Calculated properties

B₄AlSb₃As₂ (space group Imm2, #44), +0.75% [001] uniaxial strain
functional: DFT (PBEsol)
lowest optical phonon at the zone centre (negative if imaginary): 60.00 cm⁻¹

zirconium sulfide (ZrS₃) (space group P2₁/m, #11), [010] axis strained by +3%, remaining dimensions unchanged
functional: rVV10
remark: without LO-TO splitting
top optical phonon: 500 cm-1
observed: unstrained ZrS3 (ZrSe3 type, P21/m): highest zone-centre phonon = 530 cm⁻¹ (Ag mode, S-S pair stretch, Raman)

Ag2Ga2TeS3 (space group C2)
functional: MS-PBEl
remark: doubtful: it includes the strain energy of another functional's geometry
energy of formation: -0.4 eV/atom

EuMnSbF (space group Pmmn, #59), at 1.5 gigapascals
functional: HSE06 hybrid DFT
theoretical smallest direct gap: 1.169 eV
largest spin moment on one atom: 6.699 μB